{"compound": "Mg₃BeS₂Se₂", "space_group": "#160", "method": "r2SCAN", "density ρ [g cm⁻³]": 2.829, "average nearest-neighbor distance [Å]": 2.365, "a-axis lattice constant [Å]": 3.959, "unit-cell edge length c [Å]": 39.43, "average nearest-neighbor distance at the 4-coordinate Be site [Å]": 2.293}
{"compound": "In3GaN2Sb2", "space_group": "Cm", "method": "r2SCAN", "density ρ [g cm⁻³]": 6.383, "average nearest-neighbor distance [Å]": 2.257, "a-axis lattice constant [Å]": 12.73, "cell length b [Å]": 3.958, "unit-cell edge length c [Å]": 7.158, "conventional-cell β [°]": 98.53}
{"compound": "Ba3SnTe4", "space_group": "Pm-3m", "method": "PBEsol", "density ρ [g cm⁻³]": 5.444, "average nearest-neighbor distance [Å]": 3.411, "a-axis lattice constant [Å]": 6.822, "average distance between Sn and its 6 nearest neighbours [Å]": 3.411, "average distance between Ba and its 6 nearest neighbours [Å]": 3.411}
{"compound": "Hf2Mo", "space_group": "Cmcm", "method": "r2SCAN", "density ρ [g cm⁻³]": 12.70, "average nearest-neighbor distance [Å]": 2.725, "a-axis lattice constant [Å]": 3.381, "cell length b [Å]": 14.22, "unit-cell edge length c [Å]": 4.928, "average nearest-neighbor distance at the 14-coordinate Hf site [Å]": 3.171}
{"compound": "Cd₂Pb₂PSb₃", "space_group": "#5", "method": "r2SCAN", "density ρ [g cm⁻³]": 6.327, "average nearest-neighbor distance [Å]": 2.690, "a-axis lattice constant [Å]": 14.39, "cell length b [Å]": 6.514, "unit-cell edge length c [Å]": 6.443, "conventional-cell β [°]": 115.8}
{"compound": "Mg₂NiPd₃Al₂", "space_group": "#107", "method": "r2SCAN", "density ρ [g cm⁻³]": 6.885, "average nearest-neighbor distance [Å]": 2.589, "a-axis lattice constant [Å]": 4.239, "unit-cell edge length c [Å]": 12.90, "average distance between Ni and its 13 nearest neighbours [Å]": 2.767, "average distance between Pd and its 13 nearest neighbours [Å]": 2.795}
{"compound": "LiAu (lithium auride)", "space_group": "#129", "system": "2 + 2 superlattice", "method": "r2SCAN", "density ρ [g cm⁻³]": 10.58, "average nearest-neighbor distance [Å]": 2.651, "a-axis lattice constant [Å]": 3.370, "unit-cell edge length c [Å]": 5.636, "average distance between Li and its 8 nearest neighbours [Å]": 2.741, "average distance between Au and its 8 nearest neighbours [Å]": 2.766}
{"compound": "HfTi₃Zr₄N₂", "space_group": "#69", "method": "r2SCAN", "density ρ [g cm⁻³]": 7.007, "average nearest-neighbor distance [Å]": 2.341, "a-axis lattice constant [Å]": 8.343, "cell length b [Å]": 8.742, "unit-cell edge length c [Å]": 9.293, "average distance between Hf and its 2 nearest neighbours [Å]": 2.249}